Simulation summary

When Co2Pt2NiAl (C2/m) (+3% uniaxial strain along [001], other dimensions held) is calculated with DFT (r2SCAN) (remark: doubtful: the cells may be in different spin or electronic states, so their differences needn't come from the stated change), the magnetic moment is 0.7 μB/atom.
When monoclinic Ta3Pt2Ni (P21/m) (on the lattice of Zr3Pt2Ni) is calculated with DFT-PBEsol, the average nearest-neighbor distance ⟨dNN⟩ is 2.650 angstrom and the avg. 1NN shell distance (Ta site) is 2.974 angstrom.
We ran DFT (r2SCAN) on orthorhombic La4Pt3Au (Pmm2) (remark: doubtful: it includes the strain energy of another functional's geometry) and found that its ΔEf is -1.2 eV/atom.
When MgZnC (P4222) is calculated with hybrid DFT (HSE06), the calculated energy band gap is 1.3 eV.
We ran hybrid DFT (HSE06) on N-Nb2O5 (C2/m) (-2% biaxial strain in the (001) plane) and found that its strain perpendicular to the (001) plane is 0.877 %.
When cubic BaAlO3 (Pm-3m) is calculated with RPA@r²SCAN, the ΔEf is -2.8 eV/atom.
We ran hybrid DFT (HSE06) on CoSn (C2/m) and found that its V/N is 16 Å^3/atom.
We ran DFT-PBEsol on Dy2S2Te (I4/mmm) and found that its magnetic moment is 2.0 μB/atom.